DFT results

Formula, System, Functional, Remark, Optical effective mass along a (undoped host with as many electrons in rigid bands) [m_e], Optical effective mass along b (undoped host with as many electrons in rigid bands) [m_e], Optical effective mass normal to a and b (undoped host with as many electrons in rigid bands) [m_e]
β-Ga2O3 (C2/m) with Si on 2.5% of the Ga sites (9.5×10²⁰ cm⁻³), "periodic array of neutral dopants, site beside 4 O, at the undoped r2SCAN lattice, no spin-orbit coupling", HSE06 on r2SCAN geometries, this method missed its lab check, 0.424, 0.410, 0.405
β-phase Ga2O3 (C2/m) at a doping level of 1.6×10²¹ cm⁻³ (Cl substituting for 2.78% of the O atoms), "neutral dopants periodically arranged on C_s sites adjoining 3 Ga (including 1 tetrahedral), undoped lattice constants from r2SCAN, SOC omitted", LAK on r2SCAN geometries, the same calculation in HSE06 missed its lab check, 0.498, 0.478, 0.475
β-Ga2O3 (C2/m) with Zr on 2.5% of the Ga sites (9.5×10²⁰ cm⁻³), "periodic array of neutral dopants, site beside 6 O, at the undoped r2SCAN lattice, no spin-orbit coupling", TASK on r2SCAN geometries, the same calculation in HSE06 missed its lab check, 0.456, 0.433, 0.427
β-Ga2O3 (C2/m) with Sn on 2.5% of the Ga sites (9.5×10²⁰ cm⁻³), "periodic array of neutral dopants, site beside 6 O, at the undoped r2SCAN lattice, no spin-orbit coupling", TASK on r2SCAN geometries, the same calculation in HSE06 missed its lab check, 0.456, 0.433, 0.427
β-phase Ga2O3 (C2/m) at a doping level of 1.6×10²¹ cm⁻³ (Si substituting for 4.17% of the Ga atoms), "periodic neutral impurity centers of C_1h symmetry, 4 O in the first coordination shell, pristine r2SCAN lattice vectors, non-SOC calculation", LAK on r2SCAN geometries, the same calculation in HSE06 missed its lab check, 0.498, 0.478, 0.475
β-phase Ga2O3 (C2/m) at a doping level of 3.2×10²¹ cm⁻³ (Ta substituting for 8.33% of the Ga atoms), "uncharged dopants in a regular array, each next to 6 oxygen atoms, r2SCAN lattice as before doping, SOC ignored", LAK on r2SCAN geometries, "the same calculation in HSE06 missed its lab check; dopant states pin the Fermi level, so the carrier count is an estimate", 0.531, 0.505, 0.506
"H-doped β-Ga2O3 (C2/m, 1.11% of O sites substituted, 6.3×10²⁰ cm⁻³)", "neutral dopants periodically arranged on C_s sites adjoining 3 Ga (including 1 tetrahedral), undoped lattice constants from r2SCAN, SOC omitted", LAK on r2SCAN geometries, "the same calculation in HSE06 missed its lab check; another form is close in energy, and other methods may prefer it", 0.400, 0.393, 0.386
β-phase Ga2O3 (C2/m) at a doping level of 3.2×10²¹ cm⁻³ (Br substituting for 5.56% of the O atoms), "periodic array of neutral dopants, site beside 3 Ga (1 of them tetrahedral), at the undoped r2SCAN lattice, no spin-orbit coupling", TASK on r2SCAN geometries, the same calculation in HSE06 missed its lab check; forms that distort the whole host were lower, 0.648, 0.576, 0.571